DFT results

Q: What does r2SCAN+rVV10 give for the reaction AlCl3 → AlCl2* + Cl* on bare Cu(111) surface (cell footprint 0.88 nm²)?
A: The net Bader charge of the reacting Cu atom at the TS is 0.06 e, the net Bader charge of the reacting Al atom at the TS is 2.00 e and the net Bader charge of the reacting Cl atom at the TS is -0.54 e.